Crystal & System & Functional & Remark & Result \\
\hline
amorphous multicomponent oxide with In, Ga and Zn cations in a mole ratio of 3:1:1 & O atom (bonded to 2 In and 1 Ga; 3.58 Å from the defect) at an O vacancy with one H 3.6 Å away (charge -1; as H on metal; the missing O was bonded to 3 In; the metals nearest to the vacant site are Ga at 1.7 Å, In at 1.7 Å, In at 2.3 Å, In at 3.1 Å and In at 3.1 Å) & HSE06 on r²SCAN geometries & such values missed their lab check; a learned potential made the glass; it may ionize in a larger cell; metals trap two of the electrons, and in HSE06 such forms are almost never as stable as charge +1 & ¹⁷O C_Q 5.97 MHz \\
Mn at the Σ5 (001) twist grain boundary in bcc Mo & one solute atom per 0.99 nm² & r2SCAN & not checked against measurements & E(solute at its most stable site on either fracture surface) − E(solute on a substitutional site in bulk Mo) -1.18 eV \\
one Y adatom on free-standing monolayer h-BN with a Stone-Wales defect & deposited from above, final relaxed position, 72 atoms in the periodic sheet & r²SCAN+rVV10 & the atom heals the defect & E$_{HOMO}$ vs. vacuum level on the side with the atom -3.43 eV; lowest unoccupied eigenvalue aligned to the electrostatic vacuum potential on the atom's side -2.35 eV \\
gas-phase dissociative electron attachment e⁻ + Fe(dmbd)(CO)3 → Fe(CO)3⁻ + dmbd & dmbd: 2,3-dimethylbutadiene & ωB97M-V//ωB97X-D3(BJ) & not checked against measurements; the double hybrid and the other functionals disagree; a ground state's spin is unsure & thermodynamic energy threshold E$_{thr}$ at 0 K 1.08 eV \\
amorphous multicomponent oxide with In, Ga and Zn cations in a mole ratio of 1:3:6 & O atom (bonded to 2 Ga and 2 Zn; to 1 Ga and 2 Zn without the defect; 3.59 Å from the defect) at an O vacancy holding one H (charge -1; as H on metal; the missing O was bonded to 4 Zn; nearest metals Zn at 1.6 Å, Zn at 1.8 Å, Zn at 1.8 Å, Zn at 2.3 Å and Zn at 3.1 Å) & LAK on r²SCAN geometries & such values missed their lab check; a learned potential made the glass; metals trap two of the electrons, and in HSE06 such forms are almost never as stable as charge +1 & ¹⁷O C_Q -2.39 MHz \\
rutile titanium dioxide & Os$_{Ti}$, total spin moment of 1 μB in the -1 charge state and 0 μB in the -2 charge state & HISS & the spin is unsure; a lower electronic state was found; depends on the cell's size; such barriers missed their lab check, and real ones can be far lower & classical barrier to electron trapping by the defect in charge state -1, from configuration-coordinate curves 0.03 eV; non-radiative electron-capture barrier by Marcus theory, starting from charge state -1 0.04 eV \\
Ge(111), with one H on each top Ge atom & etch step (*Ge)GeHF2 + HCl(g) → *GeH + GeHClF2(g) (HCl breaking the last Ge-Ge back bond), 1.25 nm² cell & r²SCAN+rVV10 & its k-points omit Γ, so the gap may be too wide & vacuum-referenced highest occupied eigenvalue of the slab prior to the step -5.08 eV; E$_{LUMO}$ (slab, before reaction, vs. vacuum) -3.60 eV; highest occupied orbital energy ε$_{HOMO}$ of the slab relative to E$_{vac}$ (post-step, any volatile product removed) -4.69 eV \\
Si–H bond of SiH$_{2}$(CH$_{3}$)–H, a cluster model of hydrogen-rich SiC or SiCO, cleaved by HF$_{2}$⁻ in water & 3 extra explicit H2O, [etchant] = 1 M, direct, adduct-free alternative to the lowest pathway found & ωB97M-V/SMD//B3LYP-D4 & this method missed its lab check & ΔG‡ at 25 °C (maximum rise in G from the reactants or any prior minimum) 84.4 kJ/mol \\
amorphous multicomponent oxide with In, Ga and Zn cations in a mole ratio of 3:2:1 & O atom (bonded to 3 In and 1 Ga at 1.93 to 2.27 Å), pristine, quenched model 4 & r2SCAN & such values missed their lab check; a learned potential made the glass & ¹⁷O C_Q 1.31 MHz; η$_{Q}$ 0.63 \\
β-Si$_{3}$N$_{4}$(0001) (6.0 NH$_{2}$/nm², 6.0 NH/nm²) & Si atom (in Cl4Si2; bonded to 3 Cl and Si) of the adsorbed product of the step N-Si(SiCl3)Cl2* + H → N-Si(SiCl3)Cl* + HCl (earlier: Si2Cl6 binds at N-H and loses Cl as HCl; SiCl3 = trichlorosilyl), adsorbed at an areal density of 0.67/nm² & PBEsol ΔSCF on r²SCAN+rVV10 geometries & its lab check passed, but had no case like this; the product may have lower forms & Si 2p3/2 core ionization energy (relative to the vacuum level of the surface with no adsorbate, calibrated using one experimental peak) 106.81 eV; Si 2p3/2 chemical shift referenced to the substrate's own Si 2p3/2 line 2.26 eV \\
amorphous In-Zn oxide (In:Zn = 1:1) & O atom (bonded to 2 In and 2 Zn at 1.97 to 2.24 Å), defect-free, quenched sample 5 & r2SCAN & such values missed their lab check; a learned potential made the glass; the sign means little, as η is near 1 & ¹⁷O C_Q -1.06 MHz; η$_{Q}$ 0.90 \\
AlN(10-10), with one NH2 on each top Al and one H on each top N & surface N atom (bonded to 2 H and Al, and to Zn of the adsorbate; donating an H bond to N; level with the adsorbate-free surface's top heavy atom) beside the adsorbed product of the step N-H* + ZnEt2 → N-ZnEt* + C2H6, coverage 1.08 per nm² & r²SCAN ΔSCF on r²SCAN+rVV10 geometries & its lab check passed, but had no case like this; the product may have lower forms & N 1s core ionization energy (relative to the vacuum level of the surface with no adsorbate, calibrated using one experimental peak) 402.52 eV; N 1s chemical shift referenced to the substrate's own N 1s line 1.65 eV; initial-state N 1s chemical shift referenced to the substrate signal 0.79 eV; core-hole screening contribution to the N 1s BE shift relative to the substrate signal 0.86 eV \\